First-principles data

r²SCAN+D4 run on AsTeSe2 (P1) finished: G = 4 GPa, modulus of elasticity = 11 GPa
HSE run on Na7Sr8Mn8TlH48 (Imm2) finished: computed E_gap = 2.40 eV
DD-r²SCANH with spin-orbit coupling run on ZnO (F-43m) finished: difference between the lowest direct and fundamental band gaps (E_dir − Eg) in DD-r2SCANH = 0.00 eV
r²SCAN run on (0001)-oriented Pt2Au3 surface (R-3m), slab: large finished: ΔE_ads(CO) at the r²SCAN level = -0.497 eV